{"formula": "hydroxylated α-Al₂O₃(0001) surface with 15.3 bridging OH groups per nm²", "case": "Ta atom (in Cl3Ta; bonded to 3 Cl, and to 3 O of the surface) of the adsorbed product of the step O-H* + O-TaCl4* → (O)2TaCl3* + HCl (earlier: TaCl5 binds at O-H and loses Cl as HCl), θ = 0.73 nm⁻²", "xc": "r²SCAN+rVV10", "remark": "the product may have lower forms", "shortest Ta–Cl bond length [Å]": 2.30, "Ta-Cl bond length (max) [Å]": 2.41, "shortest Ta(adsorbate)–O(surface) bond length [Å]": 1.88, "max. Ta-O bond length (adsorbate-substrate) [Å]": 2.21, "height above the topmost non-hydrogen atom of the adsorbate-free surface [Å]": 1.4}